Compound & Symmetry & Method & Remark & Result \\
\hline
Li5Cr2O8 & P-1 & HSE06 hybrid DFT & - & largest magnitude of the magnetisation integrated over one Cr-centred atomic sphere 0.70 μ_B \\
Cs2KMoF6 & Fm-3m & HSE06 hybrid DFT & - & largest magnitude of the magnetisation integrated over one Mo-centred atomic sphere 1.74 μ_B \\
TlBaVF6 & P3m1 & HSE06 hybrid DFT & - & largest magnitude of the magnetisation integrated over one V-centred atomic sphere 1.54 μ_B \\
rubidium potassium osmium oxide (Rb2K2OsO4) & C2/m, no. 12 & HSE06 hybrid DFT & - & largest magnitude of the magnetisation integrated over one Os-centred atomic sphere 0.85 μ_B; largest magnitude of the magnetisation integrated over one O-centred atomic sphere 0.14 μ_B \\
Na2MgMnO4 & P2/m & HSE06 hybrid DFT & - & largest magnitude of the magnetisation integrated over one Mn-centred atomic sphere 2.70 μ_B \\
CsV3[BP2O8(OH)2]2·2H2O & C2/m & HSE06 hybrid DFT & - & largest magnitude of the magnetisation integrated over one V-centred atomic sphere 1.57 μ_B \\
K2TlPdF6 & C2/m & HSE06 hybrid DFT & - & largest magnitude of the magnetisation integrated over one Pd-centred atomic sphere 0.61 μ_B; largest magnitude of the magnetisation integrated over one F-centred atomic sphere 0.11 μ_B \\
barium holmium copper oxide (Ba2HoCu3O7) & Pmmm, no. 47 & HSE06 hybrid DFT & 4f moments left out & largest magnitude of the magnetisation integrated over one Cu-centred atomic sphere 0.66 μ_B \\
magnesium manganese bromide (Mg3MnBr8) & R-3m, no. 166 & HSE06 hybrid DFT & - & largest magnitude of the magnetisation integrated over one Mn-centred atomic sphere 4.56 μ_B \\
CaMo2O(PO4)2 & Pnma & HSE06 hybrid DFT & - & largest magnitude of the magnetisation integrated over one Mo-centred atomic sphere 1.70 μ_B \\
BaBi(PO4)2 & P-3 & HSE06 hybrid DFT & - & largest magnitude of the magnetisation integrated over one Bi-centred atomic sphere 0.13 μ_B \\
rubidium titanium selenide (Rb3TiSe3) & C2/m, no. 12 & HSE06 hybrid DFT & - & largest magnitude of the magnetisation integrated over one Ti-centred atomic sphere 0.56 μ_B \\